{"compound": "monoclinic HfO₂ (-111) slab, initially bare and then modified by exchanging O for 2 Br (3.1 per nm²)", "system": "recoil ejection of HfBr2 from the surface, outward-normal kick to the whole HfBr₂ group incl. shared ligands, 4 Hf-O and 3 Br-Hf bonds to the surface, Hf 2.50 Å below the highest atom, 1.31 nm² cell, 0 K", "method": "r²SCAN molecular dynamics", "remark": "not checked against measurements; it probably comes clear as an ion, and the cost of making it neutral is counted", "estimated kinetic energy of outward center-of-mass motion of escaped HfBr₃O for a recoil of 30.62 eV [eV]": 0.96}
{"compound": "cubic RuSi (ruthenium monosilicide)", "space_group": "Pm-3m", "system": "dissolved Cd, chemical potentials bounded by the elemental phases or spontaneous vacancy formation, competing compounds not considered", "method": "RPBE on r²SCAN geometries", "remark": "not checked against measurements; this route is in doubt", "equilibrium activation energy for diffusion by the interstitial mechanism, relative to its most stable site (Ru-rich limit) [eV]": 8.65, "equilibrium activation energy for diffusion by the interstitial mechanism, relative to its most stable site (Si-rich limit) [eV]": 8.17}
{"compound": "otherwise H-covered Si(110)", "system": "band of the Si-H stretch of SiH bonded to Ge and two Si (one mode per cell) at the reacting site after the step SiH2Cl2(g) → SiH2Cl* + Cl* (at two bonded surface atoms (bare Si and bare Ge)), 1.3 nm² cell", "method": "DFT (PBEsol)", "remark": "the product may have lower forms", "average length of the bonds undergoing the stretching vibration [Å]": 1.508}
{"compound": "hydroxylated β-Ga2O3(010), with 5.8 terminal OH and 5.8 bridging OH per nm²", "system": "etch step *Ga + *OH + HF(g) + H2O(g) → *Ga-F + H2O(g) + H2O(g) (HF turning OH into H2O, with H2O as the proton's relay), 1.37 nm² cell", "method": "rev-vdW-DF2//r²SCAN+rVV10", "remark": "not checked against measurements; a better way to the gas may need less", "ΔE_des for removal of both gas-phase products [eV]": 1.78}